| crystal | symmetry | method | result |
|---|---|---|---|
| CdF6GaNa | P-31c | r²SCAN shifted to the HSE06 gap | refractive index n (λ → ∞) 1.46; high-frequency dielectric constant 2.12; index of refraction at 589 nm 1.46; zero-frequency electronic birefringence Δn(0) 0.012; birefringence (λ = 589 nm) 0.012; Abbe number 82 |
| AcBiO4 | I41/a | r²SCAN shifted to the HSE06 gap | refractive index n (λ → ∞) 2.12; high-frequency dielectric constant 4.51; index of refraction at 589 nm 2.25; zero-frequency electronic birefringence Δn(0) 0.036; birefringence (λ = 589 nm) 0.024; direct-transition absorption onset at α = 1 × 10⁴ cm⁻¹ 2.71 eV |
| Ba4BiOSb | Cmcm | r²SCAN shifted to the HSE06 gap + spin-orbit coupling | refractive index n (λ → ∞) 2.97; high-frequency dielectric constant 8.85; index of refraction at 589 nm 3.43; zero-frequency electronic birefringence Δn(0) 0.142; birefringence (λ = 589 nm) 0.352; direct-transition absorption onset at α = 1 × 10⁴ cm⁻¹ 0.84 eV |
| Rb3Y2InS6 | C2/m | r²SCAN+rVV10 shifted to the HSE06 gap | refractive index n (λ → ∞) 2.20; high-frequency dielectric constant 4.84; index of refraction at 589 nm 2.32; zero-frequency electronic birefringence Δn(0) 0.103; birefringence (λ = 589 nm) 0.147; Abbe number 12 |
| CuF6Ge | P21/c | r²SCAN shifted to the HSE06 gap | refractive index n (λ → ∞) 1.47; high-frequency dielectric constant 2.17; index of refraction at 589 nm 1.48; zero-frequency electronic birefringence Δn(0) 0.035; birefringence (λ = 589 nm) 0.038; Abbe number 75 |
| cesium sodium gadolinium chloride | Fm-3m | r²SCAN+rVV10 shifted to the HSE06 gap | refractive index n (λ → ∞) 1.64; high-frequency dielectric constant 2.68; index of refraction at 589 nm 1.66; Abbe number 55; direct-transition absorption onset at α = 1 × 10⁴ cm⁻¹ 6.39 eV; theoretical onset–gap separation (E_onset − E_gap) 0.07 eV |
| TbS2 | P21/c | r²SCAN shifted to the HSE06 gap | refractive index n (λ → ∞) 2.87; high-frequency dielectric constant 8.26; index of refraction at 589 nm 3.19; zero-frequency electronic birefringence Δn(0) 0.455; birefringence (λ = 589 nm) 0.731; direct-transition absorption onset at α = 1 × 10⁴ cm⁻¹ 2.67 eV |
| Ca2F2Po | I4/mmm | r²SCAN shifted to the HSE06 gap | refractive index n (λ → ∞) 2.32; high-frequency dielectric constant 5.39; index of refraction at 589 nm 2.52; zero-frequency electronic birefringence Δn(0) 0.282; birefringence (λ = 589 nm) 0.431; direct-transition absorption onset at α = 1 × 10⁴ cm⁻¹ 2.81 eV |